Calculated properties

| compound | symmetry | functional | remark | result |
|---|---|---|---|---|
| PtMo$_2$N(10$\bar{1}$1) surface | #194 | DFT (r2SCAN) | - | work function 4.62 eV |
| Bi$_5$Ag$_6$Cs$_{12}$ICl$_{36}$(001) surface | #12 | DFT (r2SCAN) | - | surface energy 0.17 J/m² |
| Ni$_2$Sb | #12 | revTPSS | - | volume 14.6 Å³ per atom |
| Pb7SnTe8 | Fm-3m | r2SCAN+rVV10 | - | bulk modulus 45 GPa |
| full-Heusler SnHfNi$_2$ | - | DFT (r2SCAN) | - | net moment 0.00 μB per atom |
| Tc$_2$CuO$_8$ | #2 | r2SCAN+U+rVV10 | - | bulk modulus 24 GPa |
| Ti$_6$O$_{11}$(110) surface | #12 | DFT (r2SCAN) | - | surface energy 0.84 J/m² |
| Mo$_3$Hg$_2$I$_7$Br | #2 | r2SCAN+rVV10 | - | energy of formation -0.43 eV per atom |
| Be3TeSe2 | Cmc21 | a search for surface states (r2SCAN+rVV10) | may differ on a face or cut of like energy | calculated part of the gap that surface states fill 0.24 eV; calculated reach of filled surface states into the gap 0.00 eV; calculated reach of empty surface states into the gap 0.24 eV |
| LiScS2 | R-3m | r2SCAN+rVV10 | - | energy of formation -2.04 eV per atom |
| Zr3GaN | Cmcm | DFT (r2SCAN) | - | net moment 0.00 μB per atom |
| Hf2Sn2C | P-3m1 | DFT (r2SCAN) | - | energy of formation -0.46 eV per atom |
| AlScY | #139 | DFT (r2SCAN) | - | shear modulus 38 GPa; Young's modulus 94 GPa |
| Cd$_2$AgNi | #225 | DFT (r2SCAN) | - | bulk modulus 107 GPa |
| Sc$_4$K$_3$Te$_8$ | #194 | r2SCAN+rVV10 | - | energy of formation -1.40 eV per atom |
| pyrochlore Ti$_2$Y$_2$O$_7$ | #227 | DFT (PBEsol) | - | net moment 0.00 μB per atom |